Simulation summary

Calculations on CH3C(CH2)CH3 adsorbed on Ru(0001) with rev-vdW-DF2 (remark: this method missed its lab check on binding energies) yield an adsorption free energy in the harmonic approximation at 200 °C and 10 Pa of -0.22 eV, an adsorption free energy in the harmonic approximation at 300 °C and 10 Pa of 0.05 eV and an adsorption free energy in the harmonic approximation at 400 °C and 10 Pa of 0.32 eV. With rev-vdW-DF2, we obtain for adsorbed SiI2(CH3)2 on Mo(110) (remark: this method missed its lab check on binding energies; some starts fell apart, so it may be short-lived) an adsorption free energy in the harmonic approximation at 200 °C and 10 Pa of -0.23 eV, an adsorption free energy in the harmonic approximation at 300 °C and 10 Pa of 0.02 eV and an adsorption free energy in the harmonic approximation at 400 °C and 10 Pa of 0.27 eV. With rev-vdW-DF2, we obtain for CH2NH/MoSi2(10-11) (hexagonal phase, Si termination) (remark: this method missed its lab check on binding energies) an adsorption free energy in the harmonic approximation at 200 °C and 10 Pa of -0.73 eV, an adsorption free energy in the harmonic approximation at 300 °C and 10 Pa of -0.45 eV and an adsorption free energy in the harmonic approximation at 400 °C and 10 Pa of -0.18 eV. Calculations on adsorbed CH3CN on Ir(111) with r2SCAN+rVV10//rev-vdW-DF2 (remark: the same calculation in rev-vdW-DF2 missed its lab check on binding energies) yield an adsorption free energy in the harmonic approximation at 200 °C and 10 Pa of -0.33 eV, an adsorption free energy in the harmonic approximation at 300 °C and 10 Pa of -0.07 eV and an adsorption free energy in the harmonic approximation at 400 °C and 10 Pa of 0.19 eV. Calculations on the acetylacetonato complex Rh(acac)(CO)2 adsorbed on the (211) face of rhodium (acac: acetylacetonate) with rev-vdW-DF2 (remark: this method missed its lab check on binding energies; some starts fell apart, so it may be short-lived) yield an adsorption free energy in the harmonic approximation at 200 °C and 10 Pa of -2.76 eV, an adsorption free energy in the harmonic approximation at 300 °C and 10 Pa of -2.46 eV and an adsorption free energy in the harmonic approximation at 400 °C and 10 Pa of -2.18 eV. With RPBE//rev-vdW-DF2, we obtain for SiHI3/C54-TiSi2(131) (Si/Ti-terminated, axis convention a < b < c) (remark: the same calculation in rev-vdW-DF2 missed its lab check on binding energies; an adsorbate has partly split; some starts fell apart, so it may be short-lived) an adsorption free energy in the harmonic approximation at 200 °C and 10 Pa of 0.38 eV, an adsorption free energy in the harmonic approximation at 300 °C and 10 Pa of 0.63 eV and an adsorption free energy in the harmonic approximation at 400 °C and 10 Pa of 0.89 eV.